First-principles data

crystal	symmetry	theory	remark	HgZnO2–HgSrO2 mixing energy (R-3m endmembers as reference) [meV per atom]
Hg4Sr3ZnO8	R-3m	LDA	doubtful: it includes the strain energy of another functional's geometry	53.98